Q: What does r²SCAN+U give for K2NaCoF6 [Immm]?
A: The mean net atomic charge of K from Bader analysis is 0.90 e, the mean net atomic charge of Na from Bader analysis is 0.90 e, the mean net atomic charge of Co from Bader analysis is 1.99 e and the mean net atomic charge of F from Bader analysis is -0.78 e.